Computed values

According to r2SCAN meta-GGA, Sr2PdAu in Fm-3m has a volume of 26.6 A^3/atom. According to r2SCAN+rVV10, CuFe2S6 in P2_1/c, No. 14 has a mass density of 4.83 g cm⁻³, an energy relative to competing phases of 26 meV atom⁻¹, a cohesive energy of 4.03 eV/atom and an electronic density of states at the Fermi level N(EF) of 0.27 per eV per atom. According to r2SCAN meta-GGA, GdY2Zn3 in P-3m1, No. 164 has a magnetic moment per atom of 1.36 μ_B/atom. According to r2SCAN+rVV10, the (130) Ta4N5 surface in I4/m, No. 87 has an E_surf of 1.88 J/m². According to r2SCAN meta-GGA, Rb2CF6 in P-4, No. 81 has a volume of 18.1 A^3/atom. At the r2SCAN+rVV10 level, the (101) surface of KPtGe2As in I4mm shows an E_surf of 0.79 J/m². According to r2SCAN+rVV10, the (100) surface of Tl2PdSe2 in Cmmm has an E_surf of 0.45 J/m². According to VASP (PBEsol with hybrid band edges), GaSe, doped with 10^18 cm⁻³ Zn, grown at 900 °C with anion share 0.65 has a log10 of the free hole concentration p in cm⁻³ of 14.86, a log10 of the solid solubility limit in atoms/cm³ of 18.68 and a supersaturation of the dopant of -0.287 eV.